DFT-r2SCAN gives an In atom (neighbours O at 2.07, 2.16, 2.16, 2.25 and 2.25 Å; nearest metal Ga at 2.97 Å; 2.15 Å from the defect) at an O vacancy (charge +1; the missing O was bonded to 3 In; nearest metals In at 1.8 Å, In at 2.0 Å, In at 2.2 Å, Zn at 3.2 Å and Zn at 3.4 Å) in amorphous InGaZnO4 of low density (4.75 g/cm³) (remark: a learned potential made the glass; this form is never the stable one in HSE06) a net s spin on the atom (in its PAW sphere) of 0.005 electrons, a net p spin on the atom (in its PAW sphere) of 0.003 electrons and a net d spin on the atom (in its PAW sphere) of 0.004 electrons.
HSE06-D3(BJ)//r2SCAN+rVV10 with a ωB97M-V cluster correction predicts that the etch step (*O)3SiF + SF4(g) → (*O)2SiF2 + *OSF3 (SF4 breaking the Si-O back bond) on OH-functionalized amorphous SiO2 at 4.1 OH/nm² (Si site with initial bond lengths Si-F 1.58 Å and Si-O 1.60, 1.61, 1.63 Å, breaking the 1.60 Å bond, 1.45 nm² cell) (remark: not checked against measurements; one patch of a glass that a learned potential made; one site of one small amorphous model; the reference surface relaxed to a lower form; the surface is metastable, as it has a lower form) has an adsorption energy before reaction (negative if bound) of -0.52 eV and a reaction energy (from the separated reactants to the product) of 0.29 eV.
r2SCAN+rVV10 predicts that the etch step (*Si)SiCl3 → *SiCl + SiCl2(g) (SiCl2 leaving; once the site has reacted with 2 HCl) on Si(110), with one H on each top Si atom (1.25 nm² cell) (remark: its k-points omit Γ, so the gap may be too wide) has a highest occupied level of the slab (before the step, relative to vacuum) of -5.80 eV and a lowest unoccupied level of the slab (before the step, relative to vacuum) of -4.13 eV.
r2SCAN+rVV10 gives a C atom (bonded to O and Ru of the surface) of reacted CF (split into CO (with O from the slab, on Ru) and F (on Ru)) on Ru(0001), with a quarter layer of O in hcp hollows (2×2) (coverage 0.99 per nm²) (remark: other products may be lower) a bond length C-O (to the surface) of 1.15 Å, a bond length C-Ru (to the surface) of 1.89 Å and a height above the adsorbate-free surface's top heavy atom of 0.8 Å.